First-principles data

crystal & symmetry & theory & bulk elastic modulus [GPa] \\
\hline
TlPtAsO₆ & P312 & MACE-MPA-0 (machine-learned potential) & 101 \\
Co₂Ni₂Cu₃ & Imm2 & MACE-MPA-0 (machine-learned potential) & 167 \\